Ta₄VFe in C2/m, no. 12
functional: SevenNet-0 (machine-learned potential)
remark: without LO-TO splitting
maximum zone-center phonon frequency (no LO-TO splitting): 196 cm-1

C14H22CuN4 in P-1
functional: HSE06+D3(BJ)
remark: doubtful: the cell isn't fully relaxed; without LO-TO splitting
maximum zone-center phonon frequency (no LO-TO splitting): 3589 cm-1

PdLi4 in Immm
functional: GGA-PBEsol
remark: without LO-TO splitting
maximum zone-center phonon frequency (no LO-TO splitting): 440 cm-1

Pd₃Sn₇ in Im-3m, no. 229
functional: PET-OMat-S (machine-learned potential)
remark: without LO-TO splitting
maximum zone-center phonon frequency (no LO-TO splitting): 171 cm-1